First-principles data

When ordered Hg0.5Cd0.5Se (P3m1, #156) is calculated with Stillinger-Weber (force field), the frequency of the lowest Γ-point optical mode (negative values denote imaginary frequencies) is 36.53 cm-1. When ordered Ta0.5Nb0.5Au (P4/mmm, #123) (constrained to the TaNbPd2 lattice) is calculated with r2SCAN meta-GGA (remark: doubtful), the Fermi velocity averaged over the Fermi surface is 4.735 10⁵ m/s. When Cd3Be3Se5Te (P3m1, #156) is calculated with PET-MAD-S 1.6 (machine-learned potential), the bulk modulus K is 54 GPa. When CsBe2Cl5 (C2) is calculated with DFT (PBEsol), the polycrystalline shear modulus in the Voigt-Reuss-Hill approximation is 8.50 GPa, the Hill Young's modulus EH is 20.69 GPa, the VRH Poisson's ratio is 0.217, the polycrystalline longitudinal sound velocity is 2.945 km/s, the polycrystalline transverse sound velocity is 1.770 km/s and the Debye temperature from elastic constants is 199.1 K. When Ba2GaNbO6 (Fm-3m) is calculated with r2SCAN+D3(BJ)-ATM, the frequency of the lowest Γ-point optical mode (negative values denote imaginary frequencies) is 132.3 cm-1, the direction-averaged optical dielectric constant is 4.709, the n_avg (long-wavelength limit, mean over directions) is 2.170 and the birefringence (ne − no) is 0.000. We ran HSEsol on Y2RuP (Amm2, #38) and found that its mean density of states in a window of roughly ±0.2 eV centred on EF is 0.411 states/eV per atom and its Fermi velocity averaged over the Fermi surface is 4.164 10⁵ m/s. We ran r2SCAN-L on tetragonal YNbO4 (I41/a) (+2.4% biaxial strain in the (001) plane, other dimensions held) and found that its strain energy Es is 14.27 meV per atom and its direction-averaged in-plane stress σip (positive for tension) is 7.905 GPa. When actinium sesquioxide (P-3m1, #164) (at 16 GPa) is calculated with HSE06 hybrid DFT, the calculated energy gap is 5.2 eV. We ran vdW-DF3-opt1 on ordered Mg0.5Cd0.25Zn0.25Se0.75S0.25 (Cm, #8) and found that its cell volume per atom is 25 Å³ per atom. When c-Zr3N4 (I-43d) (+2% biaxial strain in the (001) plane, other dimensions held) is calculated with r2SCAN meta-GGA, the strain energy Es is 11.23 meV per atom and the direction-averaged in-plane stress σip (positive for tension) is 7.383 GPa. When ordered Sn0.5Si0.5S0.5Se1.5 (P3m1, #156) is calculated with SCAN (remark: doubtful: it includes the strain energy of another functional's geometry), the formation enthalpy is -0.3 eV atom⁻¹. When W5Mo (P4/mmm, #123) is calculated with DFT (PBEsol), the mean density of states in a window of roughly ±0.2 eV centred on EF is 0.496 states/eV per atom. We ran r2SCAN meta-GGA on magnesium polonide (F-43m, #216) (remark: without LO-TO splitting) and found that its highest phonon wavenumber at q = 0 (without LO–TO splitting) is 220 cm-1. When Sr2Sc2O5 (P4/mmm, #123) is calculated with SCAN+rVV10, the electron effective mass m* is 0.75 m_0. When Mg2Al3InSe8 (R-3m) is calculated with DFT (PBEsol), the polycrystalline transverse sound velocity is 2.349 km/s and the Debye temperature from elastic constants is 275.9 K. We ran HSEsol on dititanium nitride (Pmmn, #59) and found that its mean density of states in a window of roughly ±0.2 eV centred on EF is 0.502 states/eV per atom.